{"compound": "WGeSi", "space_group": "#65", "system": "biaxially strained by -2.4% in the (001) plane", "method": "PBEsol", "density of states within about 0.2 eV of the Fermi level [states/eV per atom]": 0.148}
{"compound": "LiBiHfTiO6", "space_group": "#216", "system": "under 9 GPa pressure", "method": "PBEsol", "volume [Å³ per atom]": 11.8}
{"compound": "NiV2O6", "system": "2D sheet", "method": "PBEsol+U", "mean electron mass [electron masses]": 1.10}
{"compound": "YInN2", "space_group": "#123", "method": "rSCAN", "remark": "doubtful", "density of states within about 0.2 eV of the Fermi level [states/eV per atom]": 0.009}